Relaxed structures from a DFT study of interstitial S at the ⟨100⟩ edge dislocation in W (Im-3m)

They can include metastable forms and reference structures, such as a clean host or a free molecule. Learned potentials proposed many of the starting structures, and made any amorphous part.

The defect in the dipole's cell (SW588), relaxed in PBEsol with the first 380 atoms held:
589
Lattice="33.445 0 0 0.0809 31.2054 2.2307 0 0 8.9226" pbc="T T T"
W 2.45 0.112 2.232
W 15.821 0.064 2.232
W 5.795 0.27 2.232
W 12.425 0.322 2.232
W 9.115 0.389 2.233
W 30.802 2.045 2.232
W 17.658 2.068 2.232
W 0.664 2.185 2.232
W 3.999 2.333 2.232
W 14.274 2.309 2.232
W 7.396 2.539 2.232
W 10.779 2.627 2.232
W 22.636 4.068 2.231
W 25.859 4.076 2.231
W 19.402 4.161 2.232
W 29.096 4.163 2.231
W 16.137 4.323 2.232
W 32.348 4.284 2.231
W 2.171 4.414 2.232
W 12.809 4.541 2.233
W 5.481 4.56 2.232
W 8.957 4.834 2.232
W 21.084 6.326 2.231
W 24.266 6.288 2.231
W 27.449 6.329 2.231
W 17.896 6.437 2.232
W 30.641 6.422 2.231
W 0.392 6.541 2.232
W 14.69 6.59 2.232
W 3.595 6.667 2.232
W 11.393 6.681 2.233
W 6.807 6.814 2.232
W 22.718 8.534 2.231
W 25.854 8.534 2.232
W 19.59 8.608 2.232
W 28.993 8.598 2.231
W 16.487 8.743 2.232
W 32.126 8.707 2.232
W 1.792 8.837 2.232
W 13.454 8.913 2.232
W 4.85 8.987 2.232
W 7.802 9.185 2.233
W 10.563 9.183 2.232
W 21.205 10.814 2.231
W 24.3 10.77 2.231
W 27.401 10.803 2.231
W 18.135 10.932 2.232
W 30.495 10.9 2.231
W 0.12 11.032 2.232
W 15.109 11.109 2.232
W 3.159 11.185 2.232
W 12.132 11.34 2.232
W 6.156 11.366 2.233
W 9.147 11.52 2.232
W 22.769 13.034 2.231
W 25.846 13.027 2.231
W 19.71 13.134 2.232
W 28.918 13.105 2.231
W 31.969 13.237 2.232
W 16.683 13.304 2.232
W 1.557 13.392 2.232
W 13.679 13.516 2.232
W 4.576 13.559 2.232
W 7.603 13.698 2.233
W 10.657 13.694 2.232
W 33.437 15.603 2.232
W 15.21 15.702 2.232
W 3.022 15.76 2.233
W 6.063 15.893 2.233
W 9.124 15.944 2.233
W 12.184 15.875 2.233
W 1.46 17.969 2.232
W 4.512 18.101 2.233
W 13.72 18.072 2.232
W 7.584 18.179 2.233
W 10.661 18.172 2.233
W 2.935 20.306 2.233
W 6.028 20.403 2.233
W 9.13 20.437 2.233
W 12.224 20.392 2.233
W 4.436 22.608 2.233
W 7.576 22.673 2.232
W 10.712 22.672 2.233
W 2.789 24.784 2.233
W 5.981 24.877 2.233
W 9.164 24.918 2.233
W 12.345 24.88 2.233
W 4.334 27.044 2.233
W 7.571 27.131 2.233
W 10.794 27.138 2.233
W 2.628 29.161 2.232
W 5.926 29.295 2.233
W 12.462 29.318 2.232
W 9.198 29.371 2.233
W 0.782 0.036 4.463
W 4.119 0.189 4.463
W 14.101 0.205 4.463
W 7.46 0.346 4.463
W 10.766 0.388 4.463
W 32.454 2.115 4.462
W 15.971 2.182 4.463
W 2.324 2.257 4.463
W 5.684 2.424 4.463
W 12.457 2.529 4.462
W 9.075 2.605 4.463
W 21.022 4.102 4.462
W 24.245 4.059 4.462
W 27.475 4.113 4.462
W 17.77 4.238 4.462
W 30.719 4.221 4.462
W 0.532 4.348 4.462
W 14.488 4.428 4.463
W 3.808 4.481 4.462
W 7.179 4.674 4.463
W 10.594 4.912 4.462
W 22.674 6.297 4.462
W 25.855 6.3 4.462
W 19.489 6.374 4.462
W 29.042 6.37 4.462
W 16.29 6.512 4.463
W 32.237 6.48 4.462
W 1.988 6.603 4.462
W 5.187 6.731 4.463
W 13.061 6.655 4.463
W 8.479 6.904 4.462
W 24.284 8.525 4.462
W 21.151 8.563 4.462
W 27.423 8.559 4.462
W 30.56 8.65 4.462
W 18.032 8.67 4.462
W 0.24 8.77 4.463
W 14.951 8.826 4.463
W 3.329 8.908 4.463
W 11.968 9.009 4.462
W 6.335 9.067 4.464
W 9.197 9.36 4.463
W 22.75 10.782 4.462
W 25.85 10.777 4.462
W 28.95 10.845 4.462
W 19.666 10.865 4.462
W 16.614 11.014 4.463
W 32.033 10.962 4.462
W 1.644 11.107 4.463
W 13.614 11.212 4.463
W 4.661 11.273 4.463
W 7.637 11.475 4.463
W 10.658 11.481 4.463
W 21.236 13.073 4.462
W 27.384 13.057 4.462
W 18.192 13.211 4.462
W 30.446 13.166 4.462
W 0.043 13.313 4.463
W 15.179 13.408 4.463
W 3.068 13.475 4.463
W 6.085 13.639 4.463
W 12.176 13.619 4.463
W 9.13 13.722 4.463
W 31.923 15.524 4.463
W 16.715 15.603 4.463
W 1.507 15.683 4.463
W 4.54 15.831 4.463
W 13.7 15.797 4.463
W 7.59 15.933 4.464
W 10.656 15.926 4.463
W 2.984 18.04 4.463
W 12.194 18.133 4.463
W 6.046 18.15 4.464
W 9.123 18.187 4.464
W 1.396 20.244 4.463
W 13.764 20.341 4.463
W 4.48 20.361 4.463
W 7.579 20.429 4.463
W 10.68 20.424 4.464
W 2.869 22.557 4.463
W 6.007 22.647 4.463
W 12.279 22.643 4.463
W 9.146 22.681 4.463
W 4.387 24.836 4.464
W 7.574 24.906 4.463
W 10.756 24.91 4.463
W 2.711 26.986 4.463
W 5.955 27.093 4.463
W 9.185 27.148 4.463
W 12.408 27.104 4.463
W 0.975 29.091 4.463
W 4.28 29.231 4.463
W 14.113 29.237 4.463
W 7.566 29.345 4.463
W 10.829 29.363 4.463
W 32.647 31.17 4.463
W 2.45 0.112 6.693
W 15.821 0.064 6.694
W 5.795 0.27 6.694
W 12.425 0.322 6.694
W 9.115 0.389 6.694
W 30.802 2.045 6.693
W 17.658 2.068 6.693
W 0.664 2.185 6.693
W 3.999 2.333 6.693
W 14.274 2.309 6.694
W 7.396 2.539 6.694
W 10.779 2.627 6.694
W 22.636 4.068 6.693
W 25.859 4.076 6.693
W 19.402 4.161 6.693
W 29.096 4.163 6.693
W 16.137 4.323 6.693
W 32.348 4.284 6.693
W 2.171 4.414 6.693
W 12.809 4.541 6.694
W 5.481 4.56 6.694
W 8.957 4.834 6.694
W 21.084 6.326 6.693
W 24.266 6.288 6.693
W 27.449 6.329 6.693
W 17.896 6.437 6.693
W 30.641 6.422 6.693
W 0.392 6.541 6.693
W 14.69 6.59 6.693
W 3.595 6.667 6.693
W 11.393 6.681 6.694
W 6.807 6.814 6.693
W 22.718 8.534 6.693
W 25.854 8.534 6.693
W 19.59 8.608 6.693
W 28.993 8.598 6.693
W 16.487 8.743 6.693
W 32.126 8.707 6.693
W 1.792 8.837 6.693
W 13.454 8.913 6.693
W 4.85 8.987 6.694
W 7.802 9.185 6.694
W 10.563 9.183 6.694
W 21.205 10.814 6.693
W 24.3 10.77 6.692
W 27.401 10.803 6.693
W 18.135 10.932 6.693
W 30.495 10.9 6.693
W 0.12 11.032 6.693
W 15.109 11.109 6.693
W 3.159 11.185 6.693
W 12.132 11.34 6.693
W 6.156 11.366 6.694
W 9.147 11.52 6.694
W 22.769 13.034 6.693
W 25.846 13.027 6.693
W 19.71 13.134 6.693
W 28.918 13.105 6.693
W 31.969 13.237 6.693
W 16.683 13.304 6.693
W 1.557 13.392 6.693
W 13.679 13.516 6.694
W 4.576 13.559 6.694
W 7.603 13.698 6.694
W 10.657 13.694 6.694
W 33.437 15.603 6.694
W 15.21 15.702 6.693
W 3.022 15.76 6.694
W 6.063 15.893 6.694
W 9.124 15.944 6.694
W 12.184 15.875 6.694
W 1.46 17.969 6.694
W 4.512 18.101 6.694
W 13.72 18.072 6.694
W 7.584 18.179 6.694
W 10.661 18.172 6.694
W 2.935 20.306 6.694
W 6.028 20.403 6.694
W 9.13 20.437 6.694
W 12.224 20.392 6.694
W 4.436 22.608 6.694
W 7.576 22.673 6.694
W 10.712 22.672 6.694
W 2.789 24.784 6.694
W 5.981 24.877 6.694
W 9.164 24.918 6.694
W 12.345 24.88 6.694
W 4.334 27.044 6.694
W 7.571 27.131 6.694
W 10.794 27.138 6.694
W 2.628 29.161 6.694
W 5.926 29.295 6.694
W 12.462 29.318 6.694
W 9.198 29.371 6.694
W 0.782 0.036 8.924
W 4.119 0.189 8.924
W 14.101 0.205 8.925
W 7.46 0.346 8.925
W 10.766 0.388 8.925
W 32.454 2.115 8.924
W 15.971 2.182 8.924
W 2.324 2.257 8.924
W 5.684 2.424 8.925
W 12.457 2.529 8.924
W 9.075 2.605 8.925
W 21.022 4.102 8.924
W 24.245 4.059 8.924
W 27.475 4.113 8.924
W 17.77 4.238 8.924
W 30.719 4.221 8.924
W 0.532 4.348 8.924
W 14.488 4.428 8.925
W 3.808 4.481 8.924
W 7.179 4.674 8.924
W 10.594 4.912 8.924
W 22.674 6.297 8.924
W 25.855 6.3 8.924
W 19.489 6.374 8.924
W 29.042 6.37 8.923
W 16.29 6.512 8.924
W 32.237 6.48 8.924
W 1.988 6.603 8.924
W 5.187 6.731 8.925
W 13.061 6.655 8.925
W 8.479 6.904 8.924
W 24.284 8.525 8.924
W 21.151 8.563 8.924
W 27.423 8.559 8.924
W 30.56 8.65 8.924
W 18.032 8.67 8.924
W 0.24 8.77 8.924
W 14.951 8.826 8.924
W 3.329 8.908 8.924
W 11.968 9.009 8.924
W 6.335 9.067 8.925
W 9.196 9.36 8.925
W 22.75 10.782 8.924
W 25.85 10.777 8.924
W 28.95 10.845 8.924
W 19.666 10.865 8.924
W 16.614 11.014 8.925
W 32.033 10.962 8.924
W 1.644 11.107 8.925
W 13.614 11.212 8.924
W 4.661 11.273 8.925
W 7.637 11.475 8.925
W 10.658 11.481 8.925
W 21.236 13.073 8.924
W 27.384 13.057 8.924
W 18.192 13.211 8.924
W 30.446 13.166 8.924
W 0.043 13.313 8.925
W 15.179 13.408 8.924
W 3.068 13.475 8.924
W 6.085 13.639 8.925
W 12.176 13.619 8.925
W 9.13 13.722 8.925
W 31.923 15.524 8.924
W 16.715 15.603 8.924
W 1.507 15.683 8.924
W 4.54 15.831 8.924
W 13.7 15.797 8.924
W 7.59 15.933 8.924
W 10.656 15.926 8.924
W 2.984 18.04 8.924
W 12.194 18.133 8.924
W 6.046 18.15 8.924
W 9.123 18.187 8.924
W 1.396 20.244 8.924
W 13.764 20.341 8.924
W 4.48 20.361 8.924
W 7.579 20.429 8.924
W 10.68 20.424 8.924
W 2.869 22.557 8.924
W 6.007 22.647 8.924
W 12.279 22.643 8.924
W 9.146 22.681 8.924
W 4.387 24.836 8.924
W 7.574 24.906 8.924
W 10.756 24.91 8.924
W 2.711 26.986 8.924
W 5.955 27.093 8.924
W 9.185 27.148 8.924
W 12.408 27.104 8.924
W 0.975 29.091 8.924
W 4.28 29.231 8.924
W 14.113 29.237 8.924
W 7.566 29.345 8.924
W 10.829 29.363 8.924
W 32.647 31.17 8.924
W 24.238 1.838 2.23
W 20.966 1.905 2.232
W 27.504 1.901 2.232
W 21.249 15.335 2.232
W 24.306 15.262 2.232
W 27.368 15.309 2.232
W 30.41 15.444 2.232
W 18.222 15.504 2.232
W 22.78 17.525 2.233
W 25.829 17.506 2.233
W 28.861 17.64 2.233
W 19.757 17.695 2.232
W 31.877 17.812 2.232
W 16.75 17.903 2.232
W 24.301 19.717 2.232
W 27.293 19.821 2.234
W 21.314 19.866 2.235
W 30.286 20.015 2.232
W 18.326 20.096 2.232
W 33.315 20.173 2.232
W 15.295 20.273 2.232
W 25.683 22.034 2.242
W 22.918 22.064 2.243
W 28.612 22.217 2.233
W 19.987 22.285 2.233
W 31.653 22.367 2.232
W 1.309 22.5 2.232
W 16.94 22.46 2.232
W 13.838 22.597 2.232
W 29.868 24.539 2.227
W 18.71 24.616 2.227
W 33.047 24.669 2.232
W 15.527 24.771 2.232
W 24.304 26.517 2.248
W 27.964 26.642 2.235
W 20.606 26.688 2.236
W 31.262 26.797 2.232
W 1.083 26.925 2.232
W 17.295 26.889 2.232
W 14.027 27.046 2.232
W 22.563 28.689 2.234
W 26.037 28.678 2.234
W 19.145 28.92 2.231
W 29.427 28.866 2.231
W 32.762 29.024 2.232
W 15.77 29.14 2.232
W 24.309 30.82 2.227
W 20.98 30.929 2.23
W 27.627 30.913 2.23
W 30.972 31.093 2.231
W 17.598 31.153 2.231
W 26.67 24.415 2.254
W 21.915 24.458 2.252
W 24.292 24.377 3.829
W 22.605 1.855 4.462
W 25.866 1.856 4.462
W 19.313 1.983 4.462
W 29.146 1.968 4.462
W 24.306 13.018 4.462
W 22.774 15.282 4.462
W 25.84 15.27 4.462
W 19.732 15.411 4.462
W 28.892 15.369 4.462
W 24.304 17.486 4.461
W 21.261 17.59 4.464
W 27.352 17.555 4.463
W 30.368 17.726 4.463
W 18.255 17.799 4.462
W 33.39 17.892 4.462
W 15.239 17.994 4.463
W 22.79 19.737 4.467
W 25.814 19.713 4.467
W 28.786 19.926 4.461
W 19.824 19.992 4.46
W 31.796 20.096 4.463
W 16.816 20.189 4.463
W 24.304 21.859 4.47
W 27.126 22.128 4.454
W 21.479 22.184 4.454
W 30.121 22.289 4.461
W 18.476 22.37 4.461
W 33.197 22.438 4.463
W 15.396 22.536 4.462
W 20.316 24.522 4.473
W 28.269 24.463 4.472
W 31.446 24.602 4.462
W 1.194 24.729 4.464
W 17.129 24.694 4.463
W 13.937 24.833 4.464
W 26.157 26.447 4.454
W 22.434 26.471 4.455
W 29.617 26.72 4.465
W 18.95 26.788 4.464
W 32.894 26.861 4.463
W 15.66 26.971 4.463
W 24.3 28.591 4.462
W 27.702 28.737 4.468
W 20.89 28.766 4.469
W 17.455 29.032 4.465
W 31.096 28.95 4.465
W 25.963 30.849 4.467
W 22.653 30.855 4.467
W 19.305 31.031 4.464
W 29.295 31.002 4.464
W 21.933 24.435 6.647
W 26.662 24.384 6.645
W 24.314 26.329 6.593
W 24.238 1.837 6.692
W 20.967 1.905 6.692
W 27.503 1.902 6.692
W 21.247 15.331 6.693
W 24.306 15.26 6.694
W 27.37 15.305 6.693
W 30.411 15.442 6.693
W 18.221 15.503 6.694
W 22.776 17.51 6.695
W 25.832 17.493 6.695
W 28.864 17.634 6.694
W 19.753 17.689 6.694
W 31.878 17.811 6.694
W 16.749 17.901 6.694
W 24.301 19.665 6.696
W 21.304 19.848 6.693
W 27.303 19.803 6.693
W 30.286 20.012 6.693
W 18.325 20.094 6.693
W 33.316 20.173 6.694
W 15.294 20.273 6.693
W 25.712 21.95 6.675
W 22.892 21.985 6.672
W 28.612 22.204 6.693
W 19.99 22.273 6.692
W 31.651 22.369 6.694
W 1.308 22.5 6.694
W 16.944 22.461 6.693
W 13.839 22.596 6.694
W 29.859 24.534 6.69
W 18.721 24.611 6.69
W 33.045 24.668 6.694
W 15.529 24.769 6.694
W 27.945 26.625 6.695
W 20.624 26.673 6.695
W 31.261 26.792 6.694
W 1.083 26.925 6.694
W 17.297 26.884 6.694
W 14.027 27.046 6.694
W 22.611 28.64 6.69
W 25.99 28.629 6.689
W 19.156 28.911 6.695
W 29.414 28.857 6.695
W 32.76 29.022 6.694
W 15.771 29.139 6.694
W 24.309 30.816 6.691
W 20.989 30.924 6.696
W 27.62 30.909 6.696
W 30.971 31.092 6.694
W 17.6 31.151 6.694
S 24.302 23.953 7.41
W 22.604 1.855 8.923
W 25.868 1.855 8.923
W 19.312 1.985 8.923
W 29.147 1.97 8.924
W 24.306 13.018 8.924
W 22.774 15.281 8.926
W 25.84 15.269 8.925
W 19.732 15.412 8.925
W 28.892 15.37 8.925
W 24.304 17.485 8.928
W 21.26 17.589 8.925
W 27.353 17.554 8.925
W 30.368 17.726 8.925
W 18.254 17.8 8.925
W 33.39 17.892 8.924
W 15.239 17.994 8.924
W 22.789 19.741 8.924
W 25.814 19.718 8.925
W 28.784 19.929 8.927
W 19.826 19.995 8.927
W 31.794 20.097 8.924
W 16.817 20.19 8.924
W 24.303 21.844 8.922
W 27.128 22.124 8.928
W 21.477 22.18 8.928
W 30.12 22.291 8.924
W 18.476 22.373 8.923
W 33.197 22.438 8.924
W 15.396 22.536 8.924
W 20.326 24.523 8.913
W 28.255 24.464 8.911
W 31.445 24.602 8.925
W 1.193 24.729 8.924
W 17.129 24.694 8.925
W 13.938 24.833 8.923
W 22.426 26.477 8.945
W 26.161 26.454 8.945
W 29.614 26.715 8.921
W 18.951 26.784 8.921
W 32.894 26.861 8.924
W 15.659 26.971 8.924
W 24.3 28.564 8.905
W 27.691 28.727 8.919
W 20.9 28.756 8.919
W 31.094 28.948 8.922
W 17.457 29.03 8.922
W 25.96 30.844 8.918
W 22.656 30.851 8.919
W 19.305 31.031 8.922
W 29.294 31.001 8.922
W 24.295 24.31 9.835
